Q: What does PET-MAD (a learned potential) give for P hop via O–Si⁴⁺–O in a-SiO2 (model B, site 140, θ(Si–O–Si) = 164°, 145°)?
A: The energy difference for the hop (final minus initial) is -0.168 eV and the migration barrier is 0.385 eV.